Formula  Space group  Method  Remark  Result
triclinic In5 La5 O24 Sr4 Ta2(100) surface  P-1  r²SCAN  -  surface energy σ 1.20 J/m²
monoclinic Cu16 Nb6 O48 Ta9 W1  C2  r²SCAN  the magnetic order is undecided  highest magnetic moment on any atom 0.30 Bohr magnetons; volume magnetization μ0M 0.01 T; energy of the lowest non-ferromagnetic order relative to the ferromagnetic state 0.0 meV per magnetic atom
monoclinic ordered In0.8Al0.2N  P2_1  r²SCAN  -  theoretical density 6.43 g cm⁻³; energy relative to competing phases 14 meV atom⁻¹; cohesion energy 4.11 eV per atom
monoclinic Se3 Y2  C2/m  HSE06  -  theoretical smallest direct gap 2.53 eV